First-principles data

We ran DFT (PBEsol) on the (11-20) surface of CdZnSe2 [P3m1] (6.2 Å film) and found that its CBM depth below vacuum is 3.92 eV.